First-principles data

PET-MAD-S 1.6 (machine-learned potential) run on Li2GaAlO4 (lithium gallium aluminum oxide) (space group C2/m), +1% (001) biaxial strain finished: E_strained − E_unstrained = 1.460 meV per atom, average in-plane stress (tensile positive) = 2.720 GPa
DFT-PBEsol run on In3AsSb2 (space group Imm2) finished: Debye temperature from elastic constants = 206.7 K
GW (G0W0@PBE) run on AlNbO4 (aluminium niobate) (space group P-4m2) finished: calculated bandgap = 3.48 eV
MACE-MPA-0+D3(BJ) (machine-learned potential) run on GaInO3 (gallium indium oxide) (space group R-3) finished: ΔH_f = -1.92 eV per atom
MACE-MPA-0 (machine-learned potential) run on Zn2SiMoO7 (space group Cm) (remark: without LO-TO splitting) finished: ω_max(Γ) = 935 cm⁻¹
DFT (r2SCAN) run on BaSnTi2O6 (barium tin titanium oxide) (space group P4/mmm) finished: average volume per atom = 12.4 Å3/atom
HSE06@PBE run on gamma-indium(II) selenide (space group R3m) finished: calculated bandgap = 0.85 eV; vs experiment: band gap 1.32 eV (rhombohedral, indirect)
PW91 run on GaAlN2 (gallium aluminum nitride) (space group P3m1) finished: C33 = 365.2 GPa, C44 = 95.50 GPa, Poisson's ratio ν_H in the Hill approximation = 0.246, hardness (Vickers, empirical estimate) = 16.46 GPa, polycrystalline longitudinal sound velocity = 8.402 km s⁻¹, transverse acoustic velocity v_T in polycrystalline form = 4.875 km s⁻¹
PET-OMAD-S (machine-learned potential) run on In2AlPSb2 (space group Cm) finished: bulk modulus B_0 = 52 GPa
MACE-MPA-0 (machine-learned potential) run on CdZn3O2Te2 (space group P-4m2) finished: ΔH_f = -0.76 eV per atom
PBE+D3(BJ) run on Bi5AsSe3Te3 (space group P3m1), +2% (0001) biaxial strain finished: average volume per atom = 30.2 Å3/atom
DFT-PBE run on ZnCdP2S6, sheet finished: reciprocal of the direction-averaged inverse hole effective mass = 0.703 mₑ